Computed values

## Mg<sub>8</sub>ZnAl<sub>2</sub> (Immm)
r2SCAN meta-GGA results
mean Bader charge (Mg): 1.34 e
mean Bader charge (Zn): -3.45 e
mean Bader charge (Al): -3.65 e

## Ba<sub>3</sub>Sr<sub>4</sub>Ag (P4/mmm)
r2SCAN meta-GGA results
mean Bader basin volume (Ba): 54.7 Å³
mean Bader basin volume (Sr): 51.4 Å³
mean Bader basin volume (Ag): 49.3 Å³

## Y<sub>3</sub>ScS<sub>6</sub> (Pnnm)
r2SCAN meta-GGA results
volume: 21 Å³ per atom

## KTlAsSe<sub>3</sub> (Pmmn)
r2SCAN+rVV10 results
interband ε2 (3 eV): 3.2
interband ε2 (5 eV): 7.2